When Nb₂TaN₃ in P6̄m2, #187 is calculated with PET-OMat-S (machine-learned potential), the average volume per atom is 11.1 A^3/atom.
We ran PET-MAD-S 1.6 (machine-learned potential) on Sb4Se2STe3 in Cm (+4.5% biaxial strain in the (010) plane, other dimensions held) (remark: doubtful: it relaxed to a cell whose proportions differ from the given one's by over 8%) and found that its E_strain is 12.43 meV atom⁻¹ and its average in-plane stress (tensile positive) is 1.203 GPa.